Simulation summary

According to transition-state theory on r2SCAN+rVV10, the reaction O-H* + HfCp2Cl2 → O-Hf(C5H5)Cl2* + CpH (HfCp2Cl2 = dichlorobis(cyclopentadienyl)hafnium) on a-HfO2 (6.7 OH/nm²) (1.19 nm² cell, gas at 10 Pa) (remark: this method missed its lab check on sticking probabilities; one patch of a glass that a learned potential made; with estimated vibrations) has a log10 of the prefactor of the reaction from the adsorbed state in s⁻¹ (250 °C) of 11.6 and a log10 of the rate constant of the reaction from the adsorbed state in s⁻¹ (250 °C) of 5.4.
According to transition-state theory on r2SCAN+rVV10, the reaction APTES → C9H22NO3Si* + H* (by N-H scission, opening one of the surface's Si-O bonds; APTES = (3-aminopropyl)triethoxysilane) on a-SiO2 (4.1 OH/nm²) (1.45 nm² cell, gas at 10 Pa) (remark: this method missed its lab check on sticking probabilities; a lower path may exist; one patch of a glass that a learned potential made; the slab has a lower form; with estimated vibrations) has a log10 of the prefactor of the reaction from the adsorbed state in s⁻¹ (250 °C) of 12.9 and a log10 of the rate constant of the reaction from the adsorbed state in s⁻¹ (250 °C) of 1.4.
According to transition-state theory on r2SCAN+rVV10, the reaction InCp → C5H4In* + H* (by C-H scission, with the H going to the surface's N; InCp = (cyclopentadienyl)indium) on bare TiN(100) (1.16 nm² cell, gas at 10 Pa) (remark: this method missed its lab check on sticking probabilities; its electronic state is in doubt; with estimated vibrations) has a log10 of the prefactor of the reaction from the adsorbed state in s⁻¹ (250 °C) of 12.4 and a log10 of the rate constant of the reaction from the adsorbed state in s⁻¹ (250 °C) of 2.1.
At the transition-state theory on r2SCAN+rVV10 level, the reaction CoCp(CO)2 → CoCp(CO)2* (between the inhibitors; CoCp(CO)2 = dicarbonyl(cyclopentadienyl)cobalt) at a full inhibitor layer of (dimethylamino)trimethylsilane (bound by SiMe3(NMe2) → SiC5H14N* + ½ H2; 1.9 per nm²) on clean Ru(0001) surface (1.57 nm² cell, gas at 10 Pa) (remark: not checked against measurements; from a constrained structure, not a true saddle; the inhibitors move aside, over an unknown barrier; the top may be a constrained point on the way into the layer; with estimated vibrations) shows a log10 of the prefactor of the reaction from the adsorbed state in s⁻¹ (250 °C) of 12.0 and a log10 of the rate constant of the reaction from the adsorbed state in s⁻¹ (250 °C) of 5.2.